Calculated properties

Compound & Symmetry & Case & Functional & Remark & Result \\
\hline
Ga8Te3SeS4 & P1 & neutral Se-on-Te antisite (site 1 of 3), 32-atom cell & GAM & - & theoretical widest gap near the Fermi level 1.160 eV; theoretical gap between filled and empty levels 1.160 eV \\
La2CoCuO6 & R-3 & neutral O interstitial, 40-atom cell & HSE06 & - & net spin moment of the cell 8 μB \\
ordered Tl8Al0.5Ga0.5 & C2/m, no. 12 & - & PET-MAD-S 1.6 (machine-learned potential) & - & formation energy 0.07 eV per atom \\
Hf1 O6 V2 & C2/m, no. 12 & - & AM05 & - & theoretical band gap 0.00 eV \\
Mg1 Sr5 & P-62m, no. 189 & - & PBEsol & - & formation energy 0.04 eV per atom \\
Sn1 Ta8 & I4/mmm, no. 139 & (110) surface plane, 20.8 Å thin film & MS-B86bl & doubtful: it includes the strain energy of another functional's geometry & surface energy 2.93 J/m² \\
ordered Mg0.4Cd0.2Zn0.4Se & R3m, no. 160 & (11-20) surface plane, 8.2 Å thin film & r²SCAN & - & surface energy 0.42 J/m² \\
Rh8AlGa7 & R3 & - & r²SCAN & - & theoretical band gap 0.00 eV \\
Ni1 Pt1 Sc2 Zn4 & Amm2, no. 38 & - & PBEsol & - & volume 15.8 Å³ per atom \\
Ta2 Ti1 W4 & C2/m, no. 12 & - & r²SCAN & - & formation energy -0.04 eV per atom \\
Al2 Hf1 Ta2 & P4/mbm, no. 127 & (100) surface plane, 10.7 Å thin film & BLYP & doubtful: it includes the strain energy of another functional's geometry & surface energy 2.04 J/m² \\
Ra2AuO3 & Immm & (001) surface, 6.7 Å film & r²SCAN & - & mean distance to the nearest neighbour 2.336 Å; distance between the film's outermost nuclei 4.136 Å; shortest distance between two atoms 2.068 Å \\